Simulation summary

Silicon atoms randomly occupying iridium lattice sites in iridium [Fm-3m] (c = 12.0/100 per lattice site, no phonons, direction-averaged) was studied in r²SCAN + Kubo-Greenwood on PBEsol geometries (remark: not checked against measurements), where its residual electrical resistivity equals 59.0 μΩ-cm and its specific residual resistivity of the defects ρ0/c equals 4.9 μΩ cm per % of sites.
Vacancies created by randomly removing Si atoms in dizirconium silicide [I4/mcm] (Si-site fraction 19%, overall site fraction 6.2/100, no phonons, direction-averaged) was studied in r²SCAN + Kubo-Greenwood on PBEsol geometries (remark: not checked against measurements), where its residual electrical resistivity equals 99.3 μΩ-cm and its specific residual resistivity of the defects ρ0/c equals 16 μΩ cm per % of sites.
Vacancies created by randomly removing Si atoms in lutetium monosilicide [Cmcm] (Si-site fraction 12%, overall site fraction 6.2/100, no phonons, direction-averaged) was studied in LDA + Kubo-Greenwood on PBEsol geometries (remark: not checked against measurements), where its residual electrical resistivity equals 127 μΩ-cm and its specific residual resistivity of the defects ρ0/c equals 20 μΩ cm per % of sites.
Within LDA + Kubo-Greenwood on PBEsol geometries, phosphorus atoms randomly occupying silicon lattice sites in tungsten disilicide [I4/mmm] (Si-site fraction 9%, overall site fraction 5.8/100, no phonons, direction-averaged) (remark: not checked against measurements; the extrapolation to zero broadening is over 20% unsure; the host has few or slow carriers, so it may be off severalfold) is found to have a residual electrical resistivity of 27.8 μΩ-cm and a specific residual resistivity of the defects ρ0/c of 4.8 μΩ cm per % of sites.